Simulation summary

Crystal & Symmetry & System & Theory & Remark & Result \\
\hline
W$_2$OF$_8$ & P1 & - & r²SCAN+U+rVV10 and HSE06 & signs depend on the cell's orientation & piezoelectric charge coefficient d11 -0.5 pC/N; piezoelectric charge coefficient d12 0.5 pC/N; piezoelectric charge coefficient d13 0.2 pC/N; piezoelectric charge coefficient d14 -0.3 pC/N; piezoelectric charge coefficient d15 1.1 pC/N; piezoelectric charge coefficient d16 0.8 pC/N \\
Mn$_2$Zn$_4$K$_2$Si$_4$O$_{15}$ & Imm2 & - & r²SCAN+U and HSE06 & - & elastic stiffness constant C$_{44}$ 20.5 GPa; elastic stiffness constant C$_{55}$ 47.3 GPa; elastic stiffness constant C$_{66}$ 32.1 GPa \\
Cd$_3$Se$_2$S & Cc & - & HSE06 with spin–orbit coupling & - & σ/τ (undoped, best-conducting axis, 900 K) 0.00026 ×10¹⁸ per Ω m s; undoped σ/τ along the second-best conducting axis at 900 K 0.00025 ×10¹⁸ per Ω m s; relaxation-time-normalized conductivity at 900 K (undoped, third-highest principal value) 0.00025 ×10¹⁸ per Ω m s \\
LaAl3(BO3)4 & R32 & holes & HSE06 with spin–orbit coupling & - & thermopower at 900 K for a doping level of 1e+18 cm⁻³ 752 μV/K; thermopower at 900 K for a doping level of 1e+19 cm⁻³ 553 μV/K; thermopower at 900 K for a doping level of 1e+20 cm⁻³ 357 μV/K; thermopower at 900 K for a doping level of 1e+21 cm⁻³ 172 μV/K \\